First-principles data

LDA run on wurtzite GaN co-doped with Mg (16.7% of cation sites) and Ge (16.7% of cation sites), zero external stress, single Ga32Mg8Ge8N48 SQS cell, lowest-lying free (unconstrained) switching path found, 48-f.u. cell (remark: not checked against measurements) finished: ferroelectric switching barrier = 104.8 meV per formula unit
ωB97M-V/SMD//B3LYP-D4 with no outer waters run on Pt(SO4)2(H2O)2²⁻ (aq), square planar, singlet, ligand bound by 2 sulfuryl O; ligand, in any protonation state: sulfate finished: Wiberg bond order from platinum to the ligand's sulfuryl O = 0.43, Wiberg bond index for Pt–O(aqua) = 0.35